compound & space group & case & observed & theory & remark & result \\
\hline
calcium metastannate & R-3 & +2% (0001) biaxial strain & - & LDA & - & ε∞ (isotropic average) 3.947; long-wavelength index of refraction (isotropic average) 1.987; optical birefringence (extraordinary minus ordinary) -0.115 \\
CsCdCl2Br & P4/mmm & - & - & r²SCAN+D4 & - & ε∞ (isotropic average) 3.361; long-wavelength index of refraction (isotropic average) 1.833; optical birefringence (extraordinary minus ordinary) 0.048 \\
CdBa2B2O6 & C2/m & - & - & AM05 & - & ε∞ (isotropic average) 3.590; long-wavelength index of refraction (isotropic average) 1.895 \\
BCT-zinc monoxide & - & - & ZnO (wurtzite, P63mc): electronic permittivity 3.75, refractive index 2 (300 K) & GGA-PBEsol & doubtful: two programs disagree under PBEsol & ε∞ (isotropic average) 5.024; long-wavelength index of refraction (isotropic average) 2.241 \\
Cs2SI4Br2 & I4/mmm & - & - & r²SCAN & doubtful & ε∞ (isotropic average) 5.535; long-wavelength index of refraction (isotropic average) 2.353 \\
beryllium cadmium zinc telluride BeCd2Zn2Te5 & Imm2 & - & - & GGA-PBEsol & doubtful & ε∞ (isotropic average) 8.740; long-wavelength index of refraction (isotropic average) 2.956 \\
ordered Rb0.5K1.5TlI3 & C2 & - & - & GGA-PBEsol & - & ε∞ (isotropic average) 3.812; long-wavelength index of refraction (isotropic average) 1.953 \\
ordered AlP0.25As0.25Sb0.5 & Amm2 & - & - & GGA-PBEsol & doubtful & ε∞ (isotropic average) 10.72; lattice thermal conductivity at 300 K, averaged over x, y and z 27.97 W/(m K); average lattice thermal conductivity of the isotopically pure crystal at 300 K 28.44 W/(m K); long-wavelength index of refraction (isotropic average) 3.275 \\
AuAg3CsRbSb2 & Cm & - & - & r²SCAN & doubtful & ε∞ (isotropic average) 9.632; long-wavelength index of refraction (isotropic average) 3.103 \\
AgZn2AlTe4 & I-42m & - & - & LDA & doubtful & ε∞ (isotropic average) 9.474; long-wavelength index of refraction (isotropic average) 3.078 \\
rubidium lanthanum oxide RbLaO2 & P6_3/mmc & - & - & LDA & - & ε∞ (isotropic average) 3.848; long-wavelength index of refraction (isotropic average) 1.962; optical birefringence (extraordinary minus ordinary) -0.152 \\
ordered In0.75Al0.25P0.75As0.25 & Amm2 & +1.2% (010) biaxial strain & - & r²SCAN & doubtful & ε∞ (isotropic average) 9.497; long-wavelength index of refraction (isotropic average) 3.082 \\
Sn4CdPbS2Te4 & Cm & - & - & GGA-PBEsol & doubtful & ε∞ (isotropic average) 37.97; long-wavelength index of refraction (isotropic average) 6.162 \\
PbSnSi2O8 & Cmmm & - & - & GGA-PBEsol & doubtful & ε∞ (isotropic average) 4.970; long-wavelength index of refraction (isotropic average) 2.229 \\
Ca4PSbO & I4mm & - & - & GGA-PBEsol & doubtful & ε∞ (isotropic average) 8.678; long-wavelength index of refraction (isotropic average) 2.946 \\
scandium yttrium gallium oxide Sc6YGaO12 & R-3 & - & - & GGA-PBEsol & - & ε∞ (isotropic average) 4.547; long-wavelength index of refraction (isotropic average) 2.132; optical birefringence (extraordinary minus ordinary) -0.012 \\